DFT results

Task: estimate the DFT-PBEsol result for the (100) surface of TiVGeSi3 (C2) (8.2 Å film).
Answer: mean distance to the nearest neighbour 2.477 Å, distance between the film's outermost nuclei 6.442 Å and shortest distance between two atoms 2.415 Å

Task: estimate the SCAN result for a neutral vacant calcium site in CaPd₃O₄ (Pm3̄n) (cell size N_atoms = 32).
Answer: density of states within about 0.4 eV of the Fermi level 0.243 states/eV per atom

Task: estimate the DFT-PBEsol result for the (0001) surface of Zr3CN (R-3) (15.8 Å film).
Answer: density of states within about 0.2 eV of the Fermi level 0.688 states/eV per atom

Q: What does DFT-PBEsol give for beta-nickel monoaluminide?
A: The lattice constant a is 2.862 Å, the density is 6.069 g/cm³, the mean distance to the nearest neighbour is 2.478 Å and the shortest distance between two atoms is 2.478 Å.
When it is measured, a = 2.887 Å (298 K) and the density is 5.9 g/cm³ (298 K).

Task: estimate the DFT-PBEsol result for a neutral vacant indium site (site 1 of 3) in InAlSb₂ (P3m1) (36-atom supercell, referenced to the pure elements) (remark: doubtful).
Answer: defect formation energy 1.88 eV

Task: estimate the DFT-r2SCAN result for Ni₈Al₄BiSb₃ (Cm) (remark: doubtful: it includes the strain energy of another functional's geometry).
Answer: energy of mixing from Ni2AlBi and Ni2AlSb in the Pmn21 structure 10.54 meV/atom

Task: estimate the DFT-PBE result for a neutral F vacancy (site 2 of 2) in Li2TiF6 (P42/mnm) (36-atom cell, from the pure elements).
Answer: defect formation energy 4.87 eV

Q: What does PBE+D3(BJ) give for a neutral vacant sulfur site in Mo₂SSeTe₂ (P3m1) (24-atom supercell, referenced to the pure elements)?
A: The defect formation energy is 3.80 eV.